With DFT-PBEsol, we obtain for BiIrLaO6 [P312] a heat of formation of -1.66 eV per atom.